Calculated properties

Within PBE, orthorhombic nickel monosilicide(001) (Pnma, no. 62) (11.2 Å thick film) is found to have a surface energy of 1.9 J/m².
Measurements on CdO (Fm-3m) find a mean surface energy of 0.5 J/m² (rough surface enthalpy from heat of dissolution of powder, heat of solution calorimetry). rock-salt cadmium(II) oxide(110) (10.1 Å thick film) was studied in LDA (VWN) (remark: doubtful: it includes the strain energy of another functional's geometry), where its surface energy equals 1.5 J/m².
The (112̄0) facet of sodium yttrium fluoride (NaYF₄) (R3̄m, no. 166) (7.7 Å thick film) was studied in WC (remark: doubtful: it includes the strain energy of another functional's geometry), where its surface energy equals 0.5 J/m².
Within PET-OMat-S (machine-learned potential), MnNbP₂(101̄0) (P3̄m1, no. 164) (8.5 Å thick film) is found to have a surface energy of 1.4 J/m².
GaAlPSb(112̄0) (P3m1, no. 156) (4.1 Å thick film) was studied in PBEsol+D3(BJ) (remark: doubtful: it includes the strain energy of another functional's geometry), where its surface energy equals 0.7 J/m².
Within LDA, MgAl(101̄0) (R3̄m, no. 166) (5.3 Å thick film) (remark: doubtful: it includes the strain energy of another functional's geometry) is found to have a surface energy of 0.9 J/m².
Within PBE, the (11-20) surface of TaWN2 (P-6m2) (5.8 Å film) is found to have a surface energy of 2.2 J/m².
Within WC, TiNbO₄(100) (I4̄m2, no. 119) (7.9 Å thick film) (remark: doubtful: it includes the strain energy of another functional's geometry) is found to have a surface energy of 0.7 J/m².
Within PET-OMat-S (machine-learned potential), the (001) surface of MnWO4 (P2/c) (5.0 Å film) is found to have a surface energy of 0.9 J/m².
Within PBE, HfTa₂O₆(101̄0) (P3̄m1, no. 164) (12.6 Å thick film) is found to have a surface energy of 0.4 J/m².
Within LDA, GaBNSb(112̄0) (R3m, no. 160) (7.0 Å thick film) (remark: doubtful: it includes the strain energy of another functional's geometry) is found to have a surface energy of 0.6 J/m².
rock-salt calcium telluride(001) (12.6 Å thick film) was studied in PBEsol+D3(BJ) (remark: doubtful: it includes the strain energy of another functional's geometry), where its surface energy equals 0.6 J/m².